Simulation summary

DD-PBE0 on HSE06 geometries predicts that Ca on Ga's site next to Fe on Ga's site in wurtzite GaN (space group P63mc) (charge 0, spin 2, about Cs symmetry, nucleus: Ga with 4 N at 1.92 to 1.96 Å, 3.25 Å from the atom with the most spin, mean of 2 alike) (remark: the sign means little, as η is near 1) has a ⁶⁹Ga nuclear quadrupole coupling eQV_zz/h of 14.5 MHz.